Computed values

r²SCAN run on triclinic Gd4Hf3O12 [P-1], calculated at 600 K finished: ω at 50% κph accumulation (100 nm grains) = 65 cm^-1, ω at 90% κph accumulation (100 nm grains) = 173 cm^-1